r2SCAN+rVV10 on r2SCAN geometries gives one impact of a neutral 25 eV Ar atom on α-quartz SiO2(0001) with a geminal silanol coverage of 9.7 nm⁻² after HCl addition at 5.6 nm⁻² (incident along the normal, on a line that passes 1.41 Å from Cl 2.6 Å above the top and 1.92 Å from H 2.7 Å above the top, slab at 0 K, at the moment of the greatest force on the projectile) (remark: not checked against measurements; one trajectory, not a mean) a potential energy V (zero for the slab at rest with the projectile far away) of 5.71 eV.
RPBE on r2SCAN geometries predicts that one impact of a neutral 35 eV Ar atom on rearranged amorphous Si3N4 with NH2 and NH groups (incident along the normal, aimed at a point 0.1 Å from the highest Si atom, on a line that passes 0.60 Å from H 0.7 Å above the top and 0.66 Å from N at the top, slab at 0 K, at the moment of the greatest force on the projectile) (remark: not checked against measurements; one trajectory, not a mean; a learned potential made the glass) has a potential energy V (zero for the slab at rest with the projectile far away) of 10.24 eV.
PBEsol on r2SCAN geometries predicts that one impact of a neutral 5 eV F atom on p(2×2)-reconstructed Si(100) (initially bare, buckled dimers) after an uptake of 13.5 F atoms nm⁻² (normal incidence, aimed 0.1 Å from the highest Si atom, on a line passing 1.30 Å from F 0.8 Å above the top and 1.50 Å from F 0.6 Å above the top, slab at 0 K, at the moment of greatest force on the projectile) (remark: not checked against measurements; one trajectory, not a mean) has a potential energy V (zero for the slab at rest with the projectile far away) of 0.12 eV.
PBEsol on r2SCAN geometries gives one impact of a neutral 25 eV Ar atom on rearranged form of amorphous Al2O3 with F (incident along the normal, aimed at a point 0.1 Å from the middle of the widest gap between the top atoms, on a line that passes 0.39 Å from Al 1.4 Å below the top and 1.55 Å from O 0.9 Å below the top, slab at 0 K, at the moment of the greatest force on the projectile) (remark: not checked against measurements; one trajectory, not a mean; a learned potential made the glass) a potential energy V (zero for the slab at rest with the projectile far away) of 13.01 eV.
r2SCAN+rVV10 on r2SCAN geometries predicts that one impact of a neutral 75 eV Ar atom on fluorinated (-111) surface of monoclinic HfO2 with 18.3 fluorine atoms per square nanometer (along the surface normal, aimed 0.1 Å off the outermost atom (F), line of flight 0.08 Å from F located 1.8 Å above the top and 0.69 Å from Hf at the top, substrate at 0 K, at maximum projectile force) (remark: not checked against measurements; one trajectory, not a mean) has a potential energy V (zero for the slab at rest with the projectile far away) of 32.31 eV.
r2SCAN+rVV10 on r2SCAN geometries gives one impact of a neutral 5 eV Cl atom on 1L-WS2 (incident along the normal, aimed at a point 0.1 Å from the highest W atom, on a line that passes 1.77 Å from S at the top and 1.80 Å from S at the top, slab at 0 K, at the moment of the greatest force on the projectile) (remark: not checked against measurements; one trajectory, not a mean) a potential energy V (zero for the slab at rest with the projectile far away) of 3.39 eV.
PBEsol on r2SCAN geometries gives one impact of a neutral 50 eV Ar atom on Cl-terminated Ge(100)-(2×1) (one Cl per dimer atom) (impinging along the normal, 0.1 Å off the middle of the widest gap between top atoms, lateral distances 0.09 Å to Ge sitting 2.6 Å below the top and 1.91 Å to Ge sitting 4.0 Å below the top, 0 K slab, when the force on the projectile peaks) (remark: not checked against measurements; one trajectory, not a mean) a potential energy V (zero for the slab at rest with the projectile far away) of 33.00 eV.
HSE06 on r2SCAN geometries gives one impact of a neutral 15 eV Ar atom on 1L-WSe2 (normal incidence, impact parameter 0.51 Å to a topmost Se and 1.48 Å to W at 1.7 Å below the top, T = 0 K, at maximum force on the projectile) (remark: not checked against measurements; one trajectory, not a mean) a potential energy V (zero for the slab at rest with the projectile far away) of 9.73 eV.
DFT (r2SCAN) gives one impact of a neutral 25 eV Ar atom on bare amorphous InGaZnO4 (incidence angle 0° from the normal, aiming point displaced 0.1 Å from the centre of the widest gap between the outermost atoms, closest approach of the incident line 1.13 Å to O 1.8 Å down and 1.83 Å to Zn 2.4 Å down from the top, substrate temperature 0 K, at the moment of largest force on the projectile) (remark: not checked against measurements; one trajectory, not a mean; a learned potential made the glass) a potential energy V (zero for the slab at rest with the projectile far away) of 13.78 eV.